## clean Pd(111), Cl atom (bonded to 3 Pd of the surface; one of 2 alike) of reacted Cl2 (split into 2 × Cl (on Pd)), at a coverage of 0.95/nm²
PBEsol ΔSCF on r²SCAN+rVV10 geometries results
remark: other products may be lower
binding energy of the Cl 2p3/2 photoemission line (zero at the Fermi level, calibrated using one measured line): 198.16 eV

## clean (010) face of orthorhombic NiSi (Pnma, shortest axis b), Cl atom (bonded to Ga, and to Si of the surface) of intact adsorbed GaCl3, at a coverage of 0.89/nm²
RPBE ΔSCF on r²SCAN+rVV10 geometries results
remark: its lab check passed, but had no case like this; the thin slab distorts; the surface is metastable, as it has a lower form; partly dissociated, with a bond stretched by over 18%; at best metastable, as a reacted form is lower
binding energy of the Cl 2p3/2 photoemission line (zero at the Fermi level, calibrated using one measured line): 199.12 eV

## clean CoSi₂(111) surface with Si–Co–Si trilayer termination, Cl atom (in Cl3Nb; bonded to Nb, and to Si of the surface; one of 2 alike) of reacted NbCl5 (split into Cl3Nb (on Co and Si) and 2 × Cl (on Si)), at a coverage of 0.91/nm²
r²SCAN ΔSCF on r²SCAN+rVV10 geometries results
remark: its lab check passed, but had no case like this; other products may be lower
binding energy of the Cl 2p3/2 photoemission line (zero at the Fermi level, calibrated using one measured line): 198.49 eV

## clean Ge(100)-p(2×2) with buckled dimers, Cl atom (in Cl3Ti; bonded to Ti, and to Ge of the surface) of the adsorbed product of the step TiCl4 → TiCl3* + Cl*, at a coverage of 0.78/nm²
HSE06 ΔSCF on r²SCAN+rVV10 geometries results
remark: its lab check passed, but had no case like this; the product may have lower forms
Cl 2p3/2 core-level binding energy (CLBE, from the surface's pre-adsorption vacuum level, aligned to one measured peak): 203.99 eV

## Si0.5Ge0.5(100)-(2×1), with one Cl on each dimer atom, surface Cl atom (bonded to Hf of the adsorbate; level with the adsorbate-free surface's top heavy atom) beside reacted Hf(NMe2)4 (turned into C8H24ClHfN4 (with Cl from the slab, on Si)), coverage 0.82 per nm²
r²SCAN ΔSCF on r²SCAN+rVV10 geometries results
remark: its lab check passed, but had no case like this; one random arrangement of the alloy; other products may be lower
Cl 2p3/2 core-level binding energy (CLBE, from the surface's pre-adsorption vacuum level, aligned to one measured peak): 203.45 eV

## hydroxyl-covered α-Al₂O₃(0001) bearing 5.1 bridging and 5.1 terminal OH per nm², Cl atom (bonded to Al of the surface) of reacted BCl3 (split into BCl2 (on O) and Cl (on Al)), at a coverage of 0.73/nm²
PBEsol ΔSCF on r²SCAN+rVV10 geometries results
remark: its lab check passed, but had no case like this; other products may be lower
Cl 2p3/2 core-level binding energy (CLBE, from the surface's pre-adsorption vacuum level, aligned to one measured peak): 204.45 eV

## pristine GaAs(110), Cl atom (in Cl2HSi; bonded to Si; one of 2 alike) of reacted SiHCl3 (split into Cl2HSi (on As) and Cl (on Ga)), at a coverage of 0.74/nm²
PBEsol ΔSCF on r²SCAN+rVV10 geometries results
remark: its lab check passed, but had no case like this; other products may be lower
Cl 2p3/2 core-level binding energy (CLBE, from the surface's pre-adsorption vacuum level, aligned to one measured peak): 204.81 eV

## clean Mo(110), Cl atom (bonded to W, and to 3 Mo of the surface; one of 2 alike) of intact adsorbed WCl5, at a coverage of 0.89/nm²
PBEsol ΔSCF on r²SCAN+rVV10 geometries results
remark: its lab check passed, but had no case like this; at best metastable, as a reacted form is lower
binding energy of the Cl 2p3/2 photoemission line (zero at the Fermi level, calibrated using one measured line): 199.58 eV

## clean Cu(100), Cl atom (bonded to 4 Cu of the surface; one of 2 alike) of reacted Cl2 (split into 2 × Cl (on Cu)), at a coverage of 0.99/nm²
PBEsol ΔSCF on r²SCAN+rVV10 geometries results
remark: other products may be lower
binding energy of the Cl 2p3/2 photoemission line (zero at the Fermi level, calibrated using one measured line): 198.75 eV

## bare Si(111), with adatoms and rest atoms (2×2), Cl atom (bonded to Si of the surface) of reacted SiH2Cl2 (split into ClH2Si (on Si) and Cl (on Si)), coverage 0.65 per nm²
HSE06 ΔSCF on r²SCAN+rVV10 geometries results
remark: its lab check passed, but had no case like this; the real surface's full reconstruction is left out; other products may be lower
Cl 2p3/2 core-level binding energy (CLBE, from the surface's pre-adsorption vacuum level, aligned to one measured peak): 203.69 eV

## bare (1̄11) surface of monoclinic ZrO₂, Cl atom (bonded to B) of intact adsorbed BCl3, at a coverage of 0.75/nm²
HSE06 ΔSCF on r²SCAN+rVV10 geometries results
remark: its lab check passed, but had no case like this
Cl 2p3/2 core-level binding energy (CLBE, from the surface's pre-adsorption vacuum level, aligned to one measured peak): 204.08 eV

## amorphous HfO₂ with 6.7 F atoms/nm², Cl atom (bonded to Cl) of intact adsorbed Cl2, at a coverage of 0.84/nm²
PBEsol ΔSCF on r²SCAN+rVV10 geometries results
remark: its lab check passed, but had no case like this; one small patch, and a learned potential made the glass; the surface is metastable, as it has a lower form; less sure, as electrons probably drifted into a level that the hole pulls down
Cl 2p3/2 core-level binding energy (CLBE, from the surface's pre-adsorption vacuum level, aligned to one measured peak): 206.28 eV

## α-cristobalite SiO2(101) with 4.9 Cl per nm², surface Cl atom (bonded to Al of the adsorbate; 0.6 Å above the adsorbate-free surface's top heavy atom) beside reacted AlMe2Cl (split into CH3AlCl2 (with Cl from the slab, on Cl) and CH3 (on Si)), coverage 0.61 per nm²
HSE06 ΔSCF on r²SCAN+rVV10 geometries results
remark: its lab check passed, but had no case like this; other products may be lower
Cl 2p3/2 core-level binding energy (CLBE, from the surface's pre-adsorption vacuum level, aligned to one measured peak): 204.58 eV

## In₂O₃(111) (bixbyite, clean surface), Cl atom (in Cl4Ta; bonded to Ta, and to In of the surface; Cl-Ta 2.85 Å, Cl-surface In 2.52 Å) of reacted TaCl5 (split into Cl4Ta (on In and O) and Cl (on In)), at a coverage of 0.56/nm²
HSE06 ΔSCF on r²SCAN+rVV10 geometries results
remark: its lab check passed, but had no case like this; other products may be lower
Cl 2p3/2 core-level binding energy (CLBE, from the surface's pre-adsorption vacuum level, aligned to one measured peak): 203.44 eV

## hydroxylated wurtzite ZnO(0001), with 5.6 bridging OH per nm², Cl atom (bonded to 2 Zn of the surface) of reacted TaCl5 (split into Cl4Ta (on O and Zn) and Cl (on Zn)), coverage 0.92 per nm²
PBEsol ΔSCF on r²SCAN+rVV10 geometries results
remark: its lab check passed, but had no case like this; the slab has an unscreened polarization field; the slab's own field lowers the top's lines by roughly 0.2 eV against the substrate's; other products may be lower
Cl 2p3/2 core-level binding energy (CLBE, from the surface's pre-adsorption vacuum level, aligned to one measured peak): 201.55 eV

## clean Pt(111), Cl atom (in Cl2Si; bonded to Si; one of 2 alike) of reacted Si2Cl6 (split into Cl3Si (on Pt), Cl2Si (on Pt) and Cl (on Pt)), at a coverage of 0.94/nm²
PBEsol ΔSCF on r²SCAN+rVV10 geometries results
remark: its lab check passed, but had no case like this; other products may be lower
binding energy of the Cl 2p3/2 photoemission line (zero at the Fermi level, calibrated using one measured line): 198.70 eV

## zinc-blende ZnS(110), with one H2S for each top Zn, a third of them split into SH and H, Cl atom (bonded to Mo; one of 2 alike) of intact adsorbed MoO2Cl2, coverage 0.82 per nm²
r²SCAN ΔSCF on r²SCAN+rVV10 geometries results
remark: its lab check passed, but had no case like this; the surface is metastable, as it has a lower form
Cl 2p3/2 core-level binding energy (CLBE, from the surface's pre-adsorption vacuum level, aligned to one measured peak): 203.52 eV

## pristine GaN(101̄0), Cl atom (bonded to Ga of the surface) of reacted Si2Cl6 (split into Cl4Si2 (on Ga and N) and 2 × Cl (on Ga)), at a coverage of 1.01/nm²
PBEsol ΔSCF on r²SCAN+rVV10 geometries results
remark: its lab check passed, but had no case like this; other products may be lower
Cl 2p3/2 core-level binding energy (CLBE, from the surface's pre-adsorption vacuum level, aligned to one measured peak): 202.89 eV

## F-covered AlN(0001) (3 F per 4 topmost Al), Cl atom (bonded to Si, and to Al of the surface) of intact adsorbed SiMe3Cl, at a coverage of 1.00/nm²
r²SCAN ΔSCF on r²SCAN+rVV10 geometries results
remark: its lab check passed, but had no case like this; the slab has an unscreened polarization field; the slab's own field lowers the top's lines by roughly 0.55 eV against the substrate's; at best metastable, as a reacted form is lower; a bond of the surface opens
Cl 2p3/2 core-level binding energy (CLBE, from the surface's pre-adsorption vacuum level, aligned to one measured peak): 206.65 eV

## clean Al(111), Cl atom (bonded to Al of the surface) of the adsorbed product of the step WCl5 → WCl4* + Cl*, at a coverage of 0.91/nm²
PBEsol ΔSCF on r²SCAN+rVV10 geometries results
remark: its lab check passed, but had no case like this; the product may have lower forms
binding energy of the Cl 2p3/2 photoemission line (zero at the Fermi level, calibrated using one measured line): 198.11 eV

## hydroxylated anatase TiO₂(001) slab with 4.7 terminally bound OH per nm² of surface, Cl atom (in AlCl2; bonded to Al; accepting an H bond from O; one of 2 alike) of the adsorbed product of the step O-H* + AlCl3 → O-AlCl2* + HCl, at a coverage of 0.78/nm²
r²SCAN ΔSCF on r²SCAN+rVV10 geometries results
remark: its lab check passed, but had no case like this; the real surface's full reconstruction is left out; the product may have lower forms
Cl 2p3/2 core-level binding energy (CLBE, from the surface's pre-adsorption vacuum level, aligned to one measured peak): 204.43 eV

## pristine TiN(100), Cl atom (bonded to Ge, and to Ti of the surface; one of 4 alike) of intact adsorbed GeCl4, at a coverage of 0.86/nm²
r²SCAN ΔSCF on r²SCAN+rVV10 geometries results
remark: its lab check passed, but had no case like this; partly dissociated, with a bond stretched by over 18%
binding energy of the Cl 2p3/2 photoemission line (zero at the Fermi level, calibrated using one measured line): 198.88 eV

## clean Ta(110), Cl atom (bonded to 3 Ta of the surface) of the adsorbed product of the step TaCl5 → TaCl4* + Cl*, at a coverage of 0.81/nm²
RPBE ΔSCF on r²SCAN+rVV10 geometries results
remark: its lab check passed, but had no case like this; the product may have lower forms
binding energy of the Cl 2p3/2 photoemission line (zero at the Fermi level, calibrated using one measured line): 199.83 eV